Calculated properties

## gaseous Ir(hfac)(CO), name: carbonyl(hexafluoroacetylacetonato)iridium
ωB97M-V without VV10//ωB97X-D3(BJ) results
remark: not checked against measurements
average static electronic dipole polarizability: 19.4 Å³